Computed values

According to HSE, the tetragonal Ta₂Ru₃Al (101) surface [P4/mmm, tetragonal] (5.9 Å thin film) has an average DOS within approximately ±0.2 eV of the Fermi level of 0.507 states/eV per atom.
At the vdW-DF-C09 level, the monoclinic AlCu (010) surface [P2₁/m, monoclinic] (11.9 Å thin film) shows an average DOS within approximately ±0.2 eV of the Fermi level of 0.314 states/eV per atom.
At the SG4 level, the trigonal PtCu₄Ga (11-20) surface [P-3m1, trigonal] (6.2 Å thin film) shows an average DOS within approximately ±0.2 eV of the Fermi level of 0.376 states/eV per atom.
According to HSEsol, orthorhombic Sr₃Al₂Si₂ [Immm, orthorhombic] has an average DOS within approximately ±0.2 eV of the Fermi level of 0.236 states/eV per atom.
At the HSE level, the L12 TaRh₃ (111) surface (17.8 Å thin film) shows an average DOS within approximately ±0.2 eV of the Fermi level of 0.525 states/eV per atom.
According to BEEF-vdW, the rhombohedral Ca₃La₂ (11-20) surface [R-3m, rhombohedral] (7.5 Å thin film) has an average DOS within approximately ±0.2 eV of the Fermi level of 1.565 states/eV per atom.
At the r2SCAN+rVV10 level, orthorhombic Ti₄Fe₂As₃ [Amm2, orthorhombic] shows an average DOS within approximately ±0.2 eV of the Fermi level of 0.587 states/eV per atom, a spin polarization near the Fermi level of -31.33 % and a highest spin magnetic moment among all atomic sites of 2.241 μ_B.
According to GGA-PBEsol, the rhombohedral CoNi₂Zn (10-10) surface [R-3m, rhombohedral] (3.6 Å thin film) has an average DOS within approximately ±0.2 eV of the Fermi level of 1.156 states/eV per atom, a spin polarization near the Fermi level of -59.11 % and a highest spin magnetic moment among all atomic sites of 1.988 μ_B.
At the r²SCAN level, the (11-20) surface of Hf4InC2Sb [P-6m2] (8.3 Å film) (remark: doubtful) shows an average DOS within approximately ±0.2 eV of the Fermi level of 0.478 states/eV per atom.
According to optB88-vdW, the tetragonal Ba₂As (100) surface [I4/mmm, tetragonal] (12.3 Å thin film) has an average DOS within approximately ±0.2 eV of the Fermi level of 0.807 states/eV per atom.
According to AM05, the monoclinic BaInGa₂Ge (100) surface [C2, monoclinic] (7.2 Å thin film) (remark: doubtful) has an average DOS within approximately ±0.2 eV of the Fermi level of 0.343 states/eV per atom.
At the r2SCAN+SOC level, the tetragonal CaAu₂GaAl (100) surface [P4/nmm, tetragonal] (6.5 Å thin film) (remark: doubtful) shows an average DOS within approximately ±0.2 eV of the Fermi level of 0.422 states/eV per atom.